Simulation summary

Compound & Case & Functional & Remark & Surface density of contacts between the film's Zr and the electrode's Al [per nm²] & Shortest distance from a film zirconium atom to an electrode aluminum atom [Å] & Interatomic distance averaged over Zr(film)···Al(electrode) contacts [Å] & Surface density of contacts between the film's Hf and the electrode's Al [per nm²] & Shortest distance from a film hafnium atom to an electrode aluminum atom [Å] & Interatomic distance averaged over Hf(film)···Al(electrode) contacts [Å] \\
\hline
polar Pca2_1 Hf$_{0.5}$Zr$_{0.5}$O$_2$(001) slab between two RuAl(110) electrodes held at the same potential & 8 cation planes thick, ordered alloy, CsCl-type RuAl strained to fit the film, abrupt single-domain model, polarization counted from cubic fluorite, with 1/2 N added for each outermost cation at its top interface, polarized away from the top interface, at the interface that the polarization points toward & r²SCAN+rVV10 & not checked against measurements; the film reconstructed here & 6.3 & 2.79 & 3.05 & 6.3 & 2.81 & 3.18 \\